{"formula": "CCHCCHCH(C)O(ads) → CCHCCCH(C)O(ads) + H(ads) on the Ru(10-15) surface", "xc": "harmonic transition-state theory on r2SCAN+rVV10//rev-vdW-DF2", "remark": "the same calculation in rev-vdW-DF2 missed its lab check on barriers", "log10 of the forward rate constant in s⁻¹ (200 °C)": 6.1, "log10 of the forward rate constant in s⁻¹ (300 °C)": 7.5, "log10 of the forward rate constant in s⁻¹ (400 °C)": 8.5, "log10 of the backward rate constant in s⁻¹ (300 °C, per site at unit coverages)": 5.2}
{"formula": "surface reaction between MoCl4* and BH2* giving MoCl3* and BH2Cl* on molybdenum (321)", "xc": "harmonic transition-state theory on rev-vdW-DF2", "remark": "this method missed its lab check on barriers; the barrier may be too low, as DFT didn't follow the whole path; a much lower path may exist; only an estimate, as no saddle converged; a reactant or product has no intact minimum", "log10 of the forward rate constant in s⁻¹ (200 °C, per site at unit coverages)": -8.7, "log10 of the forward rate constant in s⁻¹ (300 °C, per site at unit coverages)": -5.0, "log10 of the forward rate constant in s⁻¹ (400 °C, per site at unit coverages)": -2.4}